Simulation summary

Compound, Symmetry, System, Theory, Remark, Result
BaLaAu4, I-4m2, "(100)-oriented surface, d_slab = 4.2 Å", HISS, -, N(E) within ~0.2 eV of E_F 0.494 states/eV per atom
V3Mo2, R-3m, "(11-20)-oriented surface, d_slab = 8.5 Å", DFT-r2SCAN, -, N(E) within ~0.2 eV of E_F 1.050 states/eV per atom
BaPtZn, P63/mmc, "(11-20)-oriented surface, d_slab = 6.6 Å", DFT-r2SCAN, -, N(E) within ~0.2 eV of E_F 0.415 states/eV per atom
Fe5Co3Pd2, P4/mmm, "(101)-oriented surface, d_slab = 5.4 Å", DFT-HSE06, -, N(E) within ~0.2 eV of E_F 0.286 states/eV per atom; electron spin polarization in an energy window around E_F -17.44 %
CoCu, R-3m, "(11-20)-oriented surface, d_slab = 5.0 Å", DFT-r2SCAN, -, N(E) within ~0.2 eV of E_F 0.628 states/eV per atom; largest local magnetic moment (spin contribution) 2.093 Bohr magnetons
ZrCrB, P4/nmm, -, rev-vdW-DF2, -, N(E) within ~0.2 eV of E_F 0.642 states/eV per atom
BaZn2AlGe, I4mm, "(100)-oriented surface, d_slab = 13.3 Å", OFR2, -, N(E) within ~0.2 eV of E_F 0.383 states/eV per atom
BaMg2AuAg, I4mm, "(100)-oriented surface, d_slab = 4.5 Å", mBEEF, doubtful, N(E) within ~0.2 eV of E_F 0.484 states/eV per atom
Lu2Cu2In, P4/mbm, -, r2SCAN+D3(BJ)-ATM, -, N(E) within ~0.2 eV of E_F 0.653 states/eV per atom
SrAg2In5, -, "thin (010)-oriented layer, around 12 Å in thickness, indices relative to the ordered structure's axes, outermost In exchanged for Pb", HSE03, -, N(E) within ~0.2 eV of E_F 0.392 states/eV per atom
Nb4C2SiGe, P-6m2, "(11-20)-oriented surface, d_slab = 4.8 Å", r2SCAN+D3(BJ), -, N(E) within ~0.2 eV of E_F 0.351 states/eV per atom
SrCa2Au3, P4/mmm, "(101)-oriented surface, d_slab = 3.4 Å", r2SCAN+SOC, -, N(E) within ~0.2 eV of E_F 0.720 states/eV per atom
Hf4Se, I-42d, "(100)-oriented surface, d_slab = 4.1 Å", DFT-PBEsol, -, N(E) within ~0.2 eV of E_F 0.985 states/eV per atom
NiCu5Al6, Cmmm, "(010)-oriented surface, d_slab = 18.5 Å", v2-sregTM, -, N(E) within ~0.2 eV of E_F 0.218 states/eV per atom
HfZrB4, P6/mmm, "(11-20) surface, 6.3 Å film", HISS+SOC, -, N(E) within ~0.2 eV of E_F 0.279 states/eV per atom
HfZrAsP, P-3m1, "(11-20)-oriented surface, d_slab = 9.2 Å", DFT-r2SCAN, -, N(E) within ~0.2 eV of E_F 0.421 states/eV per atom
YbRu2Ge2, I4/mmm, -, DFT-r2SCAN, "doubtful: the average over energy may be far from the value at the Fermi level itself, and can even change the other way", N(E) within ~0.2 eV of E_F 2.293 states/eV per atom
Ca3Pt4Ga2, C2/m, "(110)-oriented surface, d_slab = 7.8 Å", HSEsol, doubtful, N(E) within ~0.2 eV of E_F 0.353 states/eV per atom
TiPSe, Immm, "(100) surface, 10.0 Å film", v2-sregTM, -, N(E) within ~0.2 eV of E_F 0.343 states/eV per atom
Sn2S3Te, Pmc21, "2D form, 2L", rVV10, -, N(E) within ~0.2 eV of E_F 0.219 states/eV per atom
Nb3N2, R-3c, -, DFT-PBEsol, -, N(E) within ~0.2 eV of E_F 0.510 states/eV per atom
Ti3Pt2PdZn2Al, Amm2, -, DFT (LDA), -, N(E) within ~0.2 eV of E_F 0.631 states/eV per atom
HfTi2AlN, Cmcm, "(110) surface, 6.0 Å film", r2SCAN+SOC, -, N(E) within ~0.2 eV of E_F 1.043 states/eV per atom
FeSb2O6, -, "thin (100)-oriented layer, thickness ≈ 9 Å, S substituted for the outermost O", DFT-r2SCAN, -, N(E) within ~0.2 eV of E_F 0.199 states/eV per atom; electron spin polarization in an energy window around E_F -99.26 %; largest local magnetic moment (spin contribution) 3.761 Bohr magnetons
PdCu5Zn6, Cmmm, "(010)-oriented surface, d_slab = 17.2 Å", DFT (LDA), -, N(E) within ~0.2 eV of E_F 0.319 states/eV per atom
CaNi2, P63/mmc, "(10-10) surface, 8.6 Å film", HSE03, -, N(E) within ~0.2 eV of E_F 0.750 states/eV per atom
Ti4FeZn, P4/mmm, "(110)-oriented surface, d_slab = 10.4 Å", DFT-HSE06, -, N(E) within ~0.2 eV of E_F 0.602 states/eV per atom
V8Ru, I4/mmm, "(101) surface, 8.4 Å film", WC, -, N(E) within ~0.2 eV of E_F 1.259 states/eV per atom
FeRhS4, P21/c, "(010) surface, 5.5 Å film", DFT-HSE06, -, N(E) within ~0.2 eV of E_F 0.455 states/eV per atom
SrSc2In3, P4/mmm, "(101)-oriented surface, d_slab = 3.5 Å", DFT-r2SCAN, -, N(E) within ~0.2 eV of E_F 1.323 states/eV per atom
Al2AsSb, R-3m, "(010) surface, 9.5 Å film", DFT-r2SCAN, doubtful, N(E) within ~0.2 eV of E_F 0.379 states/eV per atom
simple cubic Po, -, "(111)-oriented surface, d_slab = 11.4 Å", r2SCAN+SOC, doubtful, N(E) within ~0.2 eV of E_F 0.773 states/eV per atom